Simulation summary

| crystal | case | method | remark | r_min from O to the host [Å] | number of nearest neighbours of O |
|---|---|---|---|---|---|
| excess oxygen atom in a-Hf41Si11N48 | mean across simulation cells, at the energetically most favorable site | r²SCAN | a most stable site has a host atom moved to another place, and a lower one may have been missed; a learned potential made the glass | 2.07 | 3.7 |